With r2SCAN+rVV10, we obtain for LiBO2 [P21/c] a crystal density of 2.27 g/cc and an E_coh of 5.97 eV/atom. Experiment gives it a density of 2.223 g/cm³ (298 K).